Calculated properties

Task: estimate the BEEF-vdW result for a neutral Al-on-Ni antisite in NiAl12 [Im-3] (52-atom cell).
Answer: density of states within about 0.4 eV of the Fermi level 0.385 states/eV per atom

Q: What does optB88-vdW give for the (11-20) face of Sn2Cu2Pd [P-6m2] (film 8.8 angstroms in thickness) (remark: doubtful)?
A: The density of states within about 0.2 eV of the Fermi level is 0.491 states/eV per atom.